{"formula": "trigonal In3Al3P2As4", "sg": "No. 156", "case": "under biaxial strain of -0.75% in the (0001) plane", "xc": "Hartree-Fock", "calculated band gap [eV]": 6.72}
{"formula": "triclinic BeCu2ZrS4", "sg": "No. 1", "xc": "mBEEF", "remark": "doubtful: it includes the strain energy of another functional's geometry", "energy relative to the I-42m order [meV/atom]": -4.167}